First-principles data

Br2 K1 P1 Ti1 (P-6m2)
functional: DFT (PBEsol)
calculated bandgap energy: 0.00 eV

ordered AlP0.5Sb0.5 (P3m1), (11-20)-oriented surface, 8.2 Å thick film
functional: r2SCAN+D3(BJ)
calculated bandgap energy: 1.49 eV

Ge2HfSiN4O2 (P1)
functional: DFT (PBEsol)
calculated bandgap energy: 3.06 eV

Ba1 Hg1 O2 (R-3m)
functional: PBE0@PBE
calculated bandgap energy: 4.57 eV